Calculated properties

LDA run on Cr2PI (No. 156) (remark: doubtful: it includes the strain energy of another functional's geometry) finished: E_form = 0.12 eV atom⁻¹
PBE run on vacancy-ordered double perovskite Cs2PbCl6 (No. 225), ε_[111] = +2.25%, uniaxial finished: unit cell dimension a = 10.87 Å, ρ_calc = 3.545 g/cm³, avg. NN distance rNN = 2.850 Å, minimum first-shell distance around Cl = 2.575 Å, distance from Cl to its farthest first-shell neighbor = 2.575 Å, mean transverse normal strain = -0.519 %; vs measured: unstrained Cs2PbCl6 (K2PtCl6 type (J1_1), Fm-3m): a = 10.44 Å
PBE run on Zr2NC (No. 166) (remark: doubtful: it includes the strain energy of another functional's geometry) finished: E_form = -1.38 eV atom⁻¹
PBE run on MnNi2Au (No. 25) finished: DOS near EF (about ±0.2 eV) = 0.930 states/eV per atom, average Fermi velocity = 2.440 10⁵ m/s, spin polarization near the Fermi level = -53.32 %, maximum local spin moment = 3.584 Bohr magnetons
r2SCAN run on sodalite-type Ca4Al6O12S (No. 217) (remark: doubtful: it includes the strain energy of another functional's geometry) finished: E_form = -3.28 eV atom⁻¹
PBE run on NiMo (No. 221) finished: DOS near EF (about ±0.2 eV) = 1.610 states/eV per atom, average Fermi velocity = 3.245 10⁵ m/s
PBE+D3 run on 3C-SiC (F-43m) (remark: doubtful: it includes the strain energy of another functional's geometry) finished: E_form = -0.29 eV atom⁻¹; vs measured: formation enthalpy -65.3 kJ/mol (cubic, beta, 298.15 K)
LDA run on SbAlO3 (No. 99), keeping the SbFeO3 lattice finished: hole conductivity effective mass (directional harmonic mean) = 0.551 m_0